compound, space group, system, theory, remark, IP [eV], experimental value
boron nitride, "P-6m2, hexagonal", "sheet, 2 ML", PBE0@PBE, doubtful, 7.05, -
Sb2Te3, -, sheet, HSEsol, -, 5.41, -
B1 lead(II) telluride, -, "(110) surface plane, 4.6 Å thick film", WC, -, 4.83, PbTe (Fm-3m): ionisation energy = 5 eV (sum of gap and electron affinity)
ZnMgSSe, "P3m1, trigonal", "(11-20) surface plane, 12.1 Å thick film", PBE0@PBE, -, 7.12, -